Computed values

- Np1 Si1 [Cmcm]: DFT (r2SCAN) abs. cross section per particle volume (small sphere in water, 400–700 nm) 13 μm²/μm³, abs. cross section per particle volume (small sphere in water, 700–1350 nm) 5.9 μm²/μm³
- potassium [Im-3m]: DFT (r2SCAN) abs. cross section per particle volume (small sphere in water, 400–700 nm) 89 μm²/μm³, abs. cross section per particle volume (small sphere in water, 700–1350 nm) 11 μm²/μm³
- In1 Pt4 Ti1 [Cmcm]: DFT (r2SCAN) abs. cross section per particle volume (small sphere in water, 400–700 nm) 9.1 μm²/μm³, abs. cross section per particle volume (small sphere in water, 700–1350 nm) 2.9 μm²/μm³
- Cu6Ag [I4/mmm]: DFT (r2SCAN) abs. cross section per particle volume (small sphere in water, 400–700 nm) 28 μm²/μm³, abs. cross section per particle volume (small sphere in water, 700–1350 nm) 1.1 μm²/μm³
- Au1 Ge1 Sc1 [P-62m]: DFT (r2SCAN) abs. cross section per particle volume (small sphere in water, 400–700 nm) 11 μm²/μm³, abs. cross section per particle volume (small sphere in water, 700–1350 nm) 4.0 μm²/μm³
- Au1 Cu3 Pt2 [P4/mmm]: DFT (r2SCAN) abs. cross section per particle volume (small sphere in water, 400–700 nm) 18 μm²/μm³, abs. cross section per particle volume (small sphere in water, 700–1350 nm) 4.1 μm²/μm³
- Bi2HgNpO8 [Cmmm]: DFT (r2SCAN) abs. cross section per particle volume (small sphere in water, 400–700 nm) 8.8 μm²/μm³, abs. cross section per particle volume (small sphere in water, 700–1350 nm) 6.5 μm²/μm³
- Al1 Mn1 O4 [I4₁md]: r2SCAN+U abs. cross section per particle volume (small sphere in water, 400–700 nm) 8.7 μm²/μm³, abs. cross section per particle volume (small sphere in water, 700–1350 nm) 9.7 μm²/μm³